DFT results

Q: What does derived from the RPA on the volume (on PBEsol's orbitals) give for Ba4ZrSnO8 (Cmmm)?
A: The density calculated in the random-phase approximation is 6.34 g/cm^3.

Q: What does derived from the RPA on the volume (on PBEsol's orbitals) give for CdCs2F4 (I4/mmm, no. 139)?
A: The density calculated in the random-phase approximation is 5.13 g/cm^3.